Calculated properties

crystal, symmetry, case, method, remark, formation energy [eV]
hexagonal Na-Au-Sn compound Na2AuSn3, No. 194, "neutral gold-on-sodium antisite defect (AuNa) (6-fold site), 24-atom supercell, referenced to the pure elements", r2SCAN+SOC, doubtful: it includes the strain energy of another functional's geometry, 1.6